First-principles data

[DFT-PBEsol] Br2 Cl4 Rb2 Te1 (space group #139), +0.8% uniaxial strain along [110]: electron band mass = 0.47 m_0
[DFT-PBEsol] Hf1 O6 Si1 Zr1 (space group #107), on the lattice of HfZrTiO6: electron band mass = 0.25 m_0
[LAK] H2 K1 O3 P1 S1 (space group #8), +3% biaxial strain in the (001) plane, other dimensions held: electron band mass = 0.45 m_0
[rVV10] PbZnTe2 (space group R3m) (remark: doubtful): electron band mass = 0.33 m_0
[DFT-r2SCAN] Al6 As3 Ga1 P4 (space group #160): electron band mass = 0.33 m_0
[DFT-r2SCAN] Al1 La1 O6 W1 (space group #149): electron band mass = 1.28 m_0
[DFT-r2SCAN] K2SrZn2Se3S (space group P-1): electron band mass = 0.26 m_0
[mBJ] N2 Si1 (space group #205), -1.2% biaxial strain in the (001) plane: electron band mass = 0.64 m_0
[DFT-r2SCAN] Ag2 Al1 Cl6 Na1 (space group #146), +2.4% biaxial strain in the (10-10) plane: electron band mass = 0.37 m_0
[AM05] cubic aluminum phosphide: electron band mass = 0.32 m_0
[DFT (LDA)] F1 Ga1 N1 (space group #12): electron band mass = 1.27 m_0
[DFT-r2SCAN] Al1 Ga2 In2 Sb5 (space group #20): electron band mass = 0.03 m_0
[r²SCAN+D3(BJ)] Pd1 Pt5 S12 (space group #12), +1.6% uniaxial strain along [100], other dimensions held: electron band mass = 0.34 m_0
[DFT-HSE06] La2 Rb1 Se4 Tl1 (space group #187): electron band mass = 0.78 m_0
[PBEsol+D3(BJ)] SnO₂ (tin dioxide) (space group #40): electron band mass = 0.46 m_0; vs lab value: SnO2 (P42/mnm): electron mass = 0.3 m_e (density-of-states)
[DFT-HSE06] In1 O3 Sc1 (space group #10): electron band mass = 0.56 m_0
[r²SCAN-L] CaMg5Se6 (space group C2/m), +0.8% biaxial strain in the (100) plane: electron band mass = 0.37 m_0
[DFT-r2SCAN] Cd1 Cl6 K2 Sn1 (space group #146): electron band mass = 0.47 m_0
[r²SCAN+rVV10] monoclinic tetrathiafulvalene (C₆H₄S₄) (remark: doubtful): electron band mass = 1.30 m_0
[OFR2] Ga3Al2P4Sb (space group Imm2), +3% biaxial strain in the (001) plane: electron band mass = 0.18 m_0
[rev-vdW-DF2] CdB₂O₄ (cadmium metaborate) (space group #87): electron band mass = 0.61 m_0
[GLLB-SC] Ba2 Br1 Cl3 (space group #164): electron band mass = 0.48 m_0
[r²SCAN+D3(BJ)] Cd1 Mg1 S2 (space group #38): electron band mass = 0.25 m_0
[TASK] Cd1 N2 W1 (space group #194), on the lattice of ZnWN2 (remark: doubtful): electron band mass = 0.36 m_0
[DFT-HSE06] As5 B4 Sc1 (space group #82) (remark: doubtful): electron band mass = 0.87 m_0
[WC] Cd3 Se5 Te1 Zn3 (space group #156), -0.8% biaxial strain in the (0001) plane: electron band mass = 0.07 m_0
[DFT-r2SCAN] Al2 O6 Te1 (space group #162), +3% biaxial strain in the (11-20) plane: electron band mass = 0.31 m_0
[vdW-DF-cx] CO₂ (carbon dioxide) (space group #136): electron band mass = 0.78 m_0
[DFT-PBEsol] Be2 Cd3 S1 Te4 (space group #8): electron band mass = 0.14 m_0
[MS2] Bi1 Nb2 O10 Ta1 (space group #8), at 8 GPa (remark: doubtful): electron band mass = 1.73 m_0
[rSCAN] CaZrP2O8 (space group C2/m): electron band mass = 1.70 m_0
[DFT-PBEsol] Al4 As3 P1 (space group #38): electron band mass = 0.30 m_0